Simulation summary

At the r2SCAN meta-GGA level, a neutral copper vacancy (VCu) (site 2 of 4) in Mg3YCu8 (Cm) (simulation box of 36 atoms) shows a density of electronic states g(E) within roughly 0.4 eV on either side of the Fermi level of 0.450 states/eV per atom. According to DFT (PBEsol), silicon-site bismuth (BiSi) in Mn5Si3-type Ti5Si3 (1-in-18 replacement) has a density of electronic states g(E) within roughly 0.4 eV on either side of the Fermi level of 0.726 states/eV per atom. According to r2SCAN+SOC, Zr2N (P-3m1) has a density of electronic states g(E) within roughly 0.4 eV on either side of the Fermi level of 0.722 states/eV per atom. At the r2SCAN meta-GGA level, FeCo11Ni3Cu3 (P31m) (mid pair) shows a density of electronic states g(E) within roughly 0.4 eV on either side of the Fermi level of 0.767 states/eV per atom, a spin polarisation near the Fermi level of -64.54 %, a total spin magnetic moment of the cell of 48.29 μB, a maximum local spin moment of 2.858 μB and an energy of the pair relative to the two isolated defects of 0.007 eV. At the r2SCAN meta-GGA level, CaZr5N6 (C2/m) shows a density of electronic states g(E) within roughly 0.4 eV on either side of the Fermi level of 0.263 states/eV per atom. According to rev-vdW-DF2, LaNiAl4Ge2 (R-3m) has a density of electronic states g(E) within roughly 0.4 eV on either side of the Fermi level of 0.254 states/eV per atom. According to r2SCAN meta-GGA, TiNiPdSiGe (Imm2) has a density of electronic states g(E) within roughly 0.4 eV on either side of the Fermi level of 0.593 states/eV per atom and a mixing energy relative to TiNi2SiGe and TiPd2SiGe in the I4mm structure of 25.55 meV/atom. According to r2SCAN meta-GGA, a neutral germanium vacancy (VGe) (next to 2 Ge and 2 Sn) in Sn4SiGe3 (Pmm2) (simulation box of 32 atoms) has a density of electronic states g(E) within roughly 0.4 eV on either side of the Fermi level of 0.214 states/eV per atom. According to SG4, the neutral tellurium self-interstitial (Te_i) in Hf6NiTe2 (P31m) (simulation box of 27 atoms) has a density of electronic states g(E) within roughly 0.4 eV on either side of the Fermi level of 0.733 states/eV per atom. At the HSE06 hybrid DFT level, ZrNi2Si2 (I4/mmm) shows a density of electronic states g(E) within roughly 0.4 eV on either side of the Fermi level of 0.382 states/eV per atom. According to vdW-DF2, TiTaSi4 (F222) has a density of electronic states g(E) within roughly 0.4 eV on either side of the Fermi level of 0.284 states/eV per atom. According to r2SCAN meta-GGA, FeCoPt2Ni3 (P2/m) has a density of electronic states g(E) within roughly 0.4 eV on either side of the Fermi level of 0.889 states/eV per atom, a spin polarisation near the Fermi level of -65.67 % and a maximum local spin moment of 3.116 μB.